{"compound": "Si-I", "system": "Bi–Se defect pair (Bi_Si–Se_Si), charge 0, spin 1/2, about C3v symmetry, nucleus: Si with 4 Si at 2.36 Å, 3.66 Å from the atom with the most spin, mean of 6 alike", "method": "HSE", "remark": "probably depends on the cell's size; the isotropic part lacks core polarization", "²⁹Si isotropic hyperfine coupling constant [MHz]": -14.8, "b(²⁹Si) (A∥ = a + 2b) [MHz]": -0.69}
{"compound": "I41/amd TiO2 (anatase) as a freestanding (101) slab 6 cation layers thick", "system": "bare 2×1 supercell of 39 Å² with 1 Si substituting for Ti, dopants in cation layer 2 from the surface", "method": "LDA on r2SCAN+rVV10 geometries", "remark": "the same calculation in r2SCAN+rVV10 missed its lab check", "segregation energy E_seg with respect to the middle of the film (negative values favor segregation) [eV per Si]": -0.069}
{"compound": "the gas-phase dissociative ionization e⁻ + Ru(MeCp)(NH2) → Ru(MeCp)⁺ + NH2 + 2 e⁻", "method": "CCSD(T)//ωB97X-D3(BJ)", "remark": "not checked against measurements; some of this molecule's thresholds have a large triples correction", "thermodynamic energy threshold E_thr at 0 K [eV]": 9.65}
{"compound": "amorphous oxide with a metal composition of In:Ga:Zn = 1:4:1", "system": "O atom (bonded to 2 Ga and 1 Zn at 1.80 to 2.19 Å), defect-free quenched configuration #4", "method": "r²SCAN", "remark": "such values missed their lab check; a learned potential made the glass", "oxygen-17 quadrupolar coupling C_Q [MHz]": 6.34, "η (EFG)": 0.09}
{"compound": "pristine Mo(110)", "system": "band of the symmetric Mo-F stretch of F bonded to three Mo (one mode per cell) at the reacting site before the step WF5* → WF4* + F* (earlier: WF6 dissociates at its bond to F), simulation cell of 1.1 nm²", "method": "rev-vdW-DF2", "⟨d⟩ of the stretching bonds [Å]": 2.192}
{"compound": "cubic RuSi", "space_group": "#221", "system": "under uniaxial tension along [221], all other stress components relaxed", "method": "r²SCAN", "remark": "past the first instability in r2SCAN", "strain energy at 22.5% tensile strain [meV/atom]": 268.4, "strain energy at 25% tensile strain [meV/atom]": 307.3, "strain energy at 27.5% tensile strain [meV/atom]": 345.4, "strain energy at 30% tensile strain [meV/atom]": 382.5}
{"compound": "amorphous In-Ga-Zn oxide (In:Ga:Zn = 1:3:2)", "system": "Zn atom (bonded to 3 O and 1 H; to 4 O without the defect; 1.66 Å from the defect) at an O vacancy holding two H (charge 0; as two H on metals; the missing O was bonded to 2 Ga and 2 Zn; nearest metals Zn at 1.9 Å, Ga at 2.0 Å, Ga at 2.1 Å, Zn at 2.4 Å and Zn at 3.4 Å)", "method": "LAK on r2SCAN geometries", "remark": "such values missed their lab check; a learned potential made the glass", "C_Q(⁶⁷Zn) [MHz]": -17.3}
{"compound": "cubic KTaO3", "space_group": "#221", "system": "cubic perovskite-type, shear loading on the (001)[110] system, other σ_ij = 0", "method": "r²SCAN", "Cauchy shear stress τ under 1.4% shear deformation [GPa]": 1.50, "Cauchy shear stress τ under 3.5% shear deformation [GPa]": 3.77}
{"compound": "free sheet of graphene", "system": "one impact of a neutral 25 eV Cl atom, normal incidence, impact parameters 1.10 and 1.11 Å to two top-layer C atoms, slab at 0 K, depth measured from the topmost host atom, positive inward", "method": "r2SCAN molecular dynamics", "remark": "one trajectory, not a mean", "E_kin of the projectile at 52.9 fs [eV]": 1.16, "E_kin of the projectile at 73 fs [eV]": 2.30, "E_kin of the projectile at 90 fs [eV]": 2.55}
{"compound": "polar-face SiO2/4H-SiC structure with one Si atom near the interface replaced by C", "system": "SiO2/4H-SiC interface #2 (C-face, (000-1)), 5.2 Å on the amorphous SiO2 side, bonded to 4 O", "method": "HSE", "remark": "one site in one model; one charge is only metastable; this method missed its lab check", "E_t − E_v (0/-1), a-SiO2 [eV]": 7.55, "E_c − E(0/-1), amorphous SiO2 [eV]": -0.07}
{"compound": "hydroxylated β-Ga2O3(010), with 5.8 terminal OH and 5.8 bridging OH per nm²", "system": "reaction O-H* + ZnEt2 → O-ZnEt* + C2H6 (first ligand exchange), 1.37 nm² cell", "method": "r2SCAN+rVV10", "TS bond length of the new H-C bond [Å]": 1.46, "TS bond length of the new Zn-O bond [Å]": 2.98, "saddle-point distance R(O···H) of the bond broken in the reaction [Å]": 1.21, "saddle-point distance R(Zn···C) of the bond broken in the reaction [Å]": 2.11, "transition-state ν_imag (lower bound) [cm⁻¹]": 988}
{"compound": "rhombohedral YOF", "space_group": "R-3m", "system": "Cr on Y's site", "method": "r²SCAN", "remark": "this charge state isn't settled", "nearest-neighbor Cr-O distance (charge state -3) [Å]": 2.02, "off-center displacement of Cr (charge state -3) [Å]": 0.79}
{"compound": "GeH4 on clean Pd(111)", "system": "coverage 0.95 per nm², reacted: split into GeH (on Pd) and 3 × H (on Pd), 3 Ge-H bonds opened", "method": "r2SCAN+rVV10", "nonlocal dispersion contribution to the adsorption energy [eV]": -0.36}
{"compound": "EtOH adsorbed on AlN(10-10), with one F on each top Al and one H on each top N", "system": "adsorbed without dissociation, 1.08/nm²", "method": "r2SCAN+rVV10", "closest H···O hydrogen-bonding contact, surface N-H as donor [Å]": 2.05, "largest change in C–O bond distance upon adsorption [Å]": 0.014}
{"compound": "the reaction SiH3Cl* → SiH3* + Cl* on Si-terminated IrSi(011) (axes b < a < c) precovered with 2.5 CH2CHCH2 per nm²", "system": "1.57 nm² cell", "method": "harmonic transition-state theory on r2SCAN+rVV10//rev-vdW-DF2", "remark": "the same calculation in rev-vdW-DF2 missed its lab check on clean surfaces' barriers; the saddle has no imaginary mode on a rigid slab; the layer rearranges into a higher form than its reference, and a lower one may exist; the saddle is mainly another motion than the bond's breaking; further bonds break past the saddle", "log10 of the rate constant of the forward reaction in s⁻¹ at 200 °C": 4.7, "log10 of the rate constant of the forward reaction in s⁻¹ at 300 °C": 5.9, "log10 of the rate constant of the forward reaction in s⁻¹ at 400 °C": 6.7, "log10 of the backward rate constant in site⁻¹ s⁻¹ at 300 °C and unit coverages": -6.9, "log10 of the reactive uptake coefficient at 300 °C, excluding site blocking by the layer": -6.8}
{"compound": "substitutional niobium on an tungsten site in a-W36Si14N50", "system": "arithmetic mean over sites", "method": "r²SCAN", "remark": "not checked against measurements; a learned potential made the glass", "substitution energy with bulk Nb and bulk W as reference states [eV]": -1.36}
{"compound": "amorphous Ga-Zn oxide (Ga:Zn = 1:1)", "system": "O atom (bonded to 2 Ga and 1 Zn; 2.79 Å from the defect) at an O vacancy with one H 4.0 Å away (charge -1; as H on metal; the missing O was bonded to 2 Ga and 2 Zn; the metals nearest to the vacant site are Ga at 1.3 Å, Zn at 1.8 Å, Zn at 2.1 Å, Zn at 3.2 Å and Zn at 3.4 Å)", "method": "r²SCAN", "remark": "such values missed their lab check; a learned potential made the glass; metals trap two of the electrons; the sign means little, as η is near 1", "oxygen-17 quadrupolar coupling C_Q [MHz]": 4.73, "η (EFG)": 0.92}
{"compound": "SiO2/Si(001) stack (structure 3)", "system": "O atom (bonded to 2 Si at 1.59 to 1.70 Å with an angle of 151°; 3.8 Å from the defect's centre; 0.2 Å into the Si from the interface) at a Si vacancy (charge +1; spin moment 1 μB; 3.4 Å into the Si from the interface) in a stack", "method": "PBEsol ΔSCF on HSE06 geometries", "remark": "atoms' shifts narrowly missed their lab check; one small model of the interface; atoms move off their sites; the defect has rebonded away from its first site", "initial-state contribution to the O 1s core-level shift relative to the same atom without the defect [eV]": 1.19, "O 1s chemical shift due to final-state effects, relative to the same atom in the defect-free system [eV]": -0.31}
{"compound": "BN", "space_group": "F-43m", "system": "Mg on B's site, charge 0, spin 1/2, about C3v symmetry, nucleus: B with 4 N at 1.55 to 1.57 Å, 2.74 Å from the atom with the most spin, mean of 3 alike", "method": "HSE", "remark": "in a test radical the isotropic part was over 25% off the all-electron value", "smallest-magnitude principal value of the ¹¹B hyperfine tensor [MHz]": -3.30, "principal ¹¹B hyperfine coupling constant with the second-largest absolute value [MHz]": -4.68, "largest-magnitude principal value of the ¹¹B hyperfine tensor [MHz]": -5.41, "core polarisation term of the ¹¹B isotropic HFCC [MHz]": 0.47}
{"compound": "one S atom on free-standing monolayer h-BN with a four-atom hole (one N and its three neighbours)", "method": "r2SCAN+rVV10", "remark": "r2SCAN+rVV10 missed the one such barrier measured; bonds of the sheet break open; the top is no saddle, but the path's highest minimum", "transition-state energy for permeation relative to the free atom [eV]": -6.73, "transition-state energy for passing through, relative to an adatom on the pristine sheet [eV]": -5.98}
{"compound": "lone Bi adatom at a step of W(110) whose edge runs along a close-packed row", "method": "GGA-PBEsol", "remark": "the same calculation in r2SCAN+rVV10 missed its lab check on metal adatoms", "energy change on adsorbing a free atom at the step's foot (negative if bound) [eV]": -5.124}
{"compound": "zircon-type ZrSiO4", "system": "F–vacancy defect pair (F_O–V_Zr), charge-state-specific ground-state geometry", "method": "HSE", "remark": "not checked against measurements", "minimum principal component of the elastic dipole tensor, charge state -3, Fermi level at the valence band maximum (positive for expansion) [eV]": 11.1, "median eigenvalue of P_ij for q = -3 and E_F = E_v (positive = lattice expansion) [eV]": 13.5, "largest principal value of the elastic dipole tensor in charge state -3 with the Fermi level at the VBM (positive for lattice expansion) [eV]": 22.6}
{"compound": "one Ti adatom on the Au(111) surface biaxially compressed by 3%", "method": "transition-state theory on RPBE with r2SCAN+rVV10's prefactor", "remark": "not checked against measurements; the search for paths was incomplete; a lower site may have been missed; the adatom is metastable, as it's lower once it enters or rearranges the surface; only a scale, as the barrier is under 3 kT", "hopping rate per path in the easiest direction at 25 °C [s⁻¹]": 1.4e+11, "hopping rate per path in the easiest direction at 100 °C [s⁻¹]": 2.5e+11, "hopping rate per path in the easiest direction at 250 °C [s⁻¹]": 5e+11, "hopping rate per path in the easiest direction at 400 °C [s⁻¹]": 7.3e+11}
{"compound": "monoclinic HfO2", "space_group": "P21/c", "system": "C on O's site next to a vacancy of O, on the O site with 4 Hf neighbours at a mean 2.20 Å and the O site with 3 Hf neighbours at a mean 2.08 Å, net spin 0 μB at charge +2 and 1 μB at charge +1, in a metastable form at charge +1", "method": "HISS", "remark": "it has rearranged away from the named sites; one charge is never the lowest (negative U); one vibration describes it poorly; the host also self-traps holes; such values missed their lab check", "PL FWHM (0 K, hole capture, initial charge +1) [eV]": 0.50}